First-principles data

compound & case & method & remark & isotropic hyperfine interaction with the oxygen-17 nucleus [MHz] & ¹⁷O anisotropic hfi parameter (A∥ − a)/2 [MHz] & ¹⁷O quadrupolar coupling constant C_Q [MHz] & spin-up minus spin-down electron count in the atom's Voronoi cell [electrons] \\
\hline
baddeleyite-type HfO2 & nearest-neighbor Si_Hf–S_O pair, charge +1, spin 1/2, on the O site with 4 Hf at a mean 2.20 Å, about C1 symmetry, nucleus: O with 3 Hf at 2.03 to 2.15 Å, 3.14 Å from the atom with the most spin & PBEsol on HSE06 geometries & this charge is never the stable one & -4.48 & -4.34 & -0.57 & 0.032 \\